First-principles data

r2SCAN+rVV10 run on Nb4Te5S3 (Cm) finished: avg. 1NN shell distance (Nb site) = 2.652 angstrom
DFT-r2SCAN run on NbHfO4 (#12) finished: avg. 1NN shell distance (Nb site) = 1.918 angstrom